PBEsol predicts that Si: the Si(001) surface with 3 O added, structure 557d92 has an E − E_start of -1.01 eV.